monoclinic Fe$_3$Ir$_8$ (C2/m), (100) face, d$_{slab}$ = 8.1 Å by HISS (remark: doubtful: it includes the strain energy of another functional's geometry) → surface energy 3.27 J/m²
ZrTiPt2Si2 (Pmc21), (010) surface, 22.3 Å film by hybrid DFT (HSE06) (remark: doubtful: it includes the strain energy of another functional's geometry) → surface energy 2.55 J/m²
L10 FeNi (P4/mmm), (110) surface, 7.0 Å film by DFT-LDA (remark: doubtful: it includes the strain energy of another functional's geometry) → surface energy 3.37 J/m²
hexagonal MgFe$_2$ (P6$_3$/mmc), (10$\bar{1}$0) face, d$_{slab}$ = 12.4 Å by hybrid DFT (HSE06) (remark: doubtful: it includes the strain energy of another functional's geometry) → surface energy 1.21 J/m²
cubic TiRhCoZn (F$\bar{4}$3m), (110) face, d$_{slab}$ = 4.2 Å by DFT (r2SCAN) → surface energy 2.18 J/m²
YNiO3 (Pnma), (001) surface, 10.3 Å film by r2SCAN+rVV10 (remark: doubtful: it includes the strain energy of another functional's geometry) → surface energy 1.81 J/m²
orthorhombic MoCr (Cmmm), (010) face, d$_{slab}$ = 10.7 Å by optB86b-vdW (remark: doubtful: it includes the strain energy of another functional's geometry) → surface energy 3.10 J/m²
Ti2NbC2N (I4mm), (110) surface, 13.0 Å film by hybrid DFT (HSE06) (remark: doubtful: it includes the strain energy of another functional's geometry) → surface energy 1.54 J/m²
LiSbO3 (R-3c), (11-20) surface, 10.4 Å film by DFT (PBEsol) → surface energy 1.50 J/m²
monoclinic Ta$_3$NbV (C2/m), (100) face, d$_{slab}$ = 6.6 Å by DFT (PBEsol) → surface energy 2.85 J/m²
orthorhombic Ba$_3$SiCl$_2$ (Immm), (100) face, d$_{slab}$ = 11.7 Å by mBEEF (remark: doubtful: it includes the strain energy of another functional's geometry) → surface energy 0.57 J/m²
tetragonal Nb$_3$Ni$_2$ (I4/mmm), (110) face, d$_{slab}$ = 6.8 Å by AM05 (remark: doubtful: it includes the strain energy of another functional's geometry) → surface energy 2.46 J/m²
L12 TaIr$_3$, (311) face, d$_{slab}$ = 7.0 Å by DFT (r2SCAN) → surface energy 3.57 J/m²
hexagonal ZrAuIn (P6$_3$mc), (11$\bar{2}$0) face, d$_{slab}$ = 4.6 Å by PET-OMAD-S (machine-learned potential) → surface energy 1.24 J/m²
tetragonal ordered Ta$_{0.5}$Nb$_{0.5}$C (P4/nmm), (100) face, d$_{slab}$ = 4.7 Å by r2SCAN+SOC (remark: doubtful: it includes the strain energy of another functional's geometry) → surface energy 3.48 J/m²
monoclinic KHfO$_3$ (C2/c), (110) face, d$_{slab}$ = 7.7 Å by DFT (r2SCAN) → surface energy 0.35 J/m²
rhombohedral Ti$_2$VMo$_2$ (R$\bar{3}$m), (0001) face, d$_{slab}$ = 9.0 Å by DFT (r2SCAN) → surface energy 2.46 J/m²
cubic SrPdP (P2$_1$3), (001) face, d$_{slab}$ = 6.4 Å by DFT (PBEsol) → surface energy 1.05 J/m²
rhombohedral Ag$_2$ZrCl$_6$ (R$\bar{3}$), (10$\bar{1}$1) face, d$_{slab}$ = 10.9 Å by DFT (PBEsol) → surface energy 0.07 J/m²
hexagonal NiSn$_3$ (P6$_3$/m), (0001) face, d$_{slab}$ = 7.9 Å by PET-OMat-S (machine-learned potential) → surface energy 0.45 J/m²
rhombohedral LiInSe$_2$ (lithium indium diselenide) (R$\bar{3}$m), (10$\bar{1}$0) face, d$_{slab}$ = 7.9 Å by DFT (PBEsol) → surface energy 0.79 J/m²
orthorhombic Rb$_2$PdF$_3$Cl (Amm2), (110) face, d$_{slab}$ = 7.1 Å by r2SCAN+SOC (remark: doubtful: it includes the strain energy of another functional's geometry) → surface energy 0.24 J/m²
Sc2ZrN3 (Immm), (001) surface, 19.1 Å film by DFT (r2SCAN) → surface energy 2.76 J/m²
tetragonal NbSn$_2$ (I4/mmm), (100) face, d$_{slab}$ = 3.6 Å by hybrid DFT (HSE06) (remark: doubtful: it includes the strain energy of another functional's geometry) → surface energy 1.37 J/m²
BaCaGa (P4/nmm), (101) surface, 17.2 Å film by rVV10 (remark: doubtful: it includes the strain energy of another functional's geometry) → surface energy 0.57 J/m²
orthorhombic MoInO$_4$ (Cmmm), (010) face, d$_{slab}$ = 6.8 Å by DFT (r2SCAN) → surface energy 0.73 J/m²
trigonal PdNi$_5$ (P$\bar{3}$m1), (10$\bar{1}$0) face, d$_{slab}$ = 11.0 Å by DFT (r2SCAN) → surface energy 2.00 J/m²
monoclinic BaPdO$_3$ (C2/m), (010) face, d$_{slab}$ = 11.3 Å by MACE-MPA-0+D3(BJ) (machine-learned potential) → surface energy 0.93 J/m²
rhombohedral SrAgIn$_2$ (R$\bar{3}$m), (11$\bar{2}$0) face, d$_{slab}$ = 7.0 Å by optPBE-vdW → surface energy 0.68 J/m²
fcc Ir (Fm-3m), (311) surface, 13.9 Å film by MEAM (force field) → surface energy 3.10 J/m²
hexagonal ScSH (P$\bar{6}$m2), (11$\bar{2}$0) face, d$_{slab}$ = 5.2 Å by r2SCAN+D3(BJ)-ATM → surface energy 1.56 J/m²
monoclinic TiMnO$_4$ (P2/c), (001) face, d$_{slab}$ = 4.9 Å by SevenNet-0 (machine-learned potential) (remark: not the ground state) → surface energy 0.76 J/m²